monoclinic HfO2 (P21/c), interstitial Hf, net spin 1 μB at charge +3 and 0 μB at charge +2; r2SCAN meta-GGA (remark: the host also self-traps holes; such energies were too low in their lab check); vertical emission energy if radiative (hole capture at charge +2) 2.33 eV; vertical photoionization energy (hole release from charge +3) 3.82 eV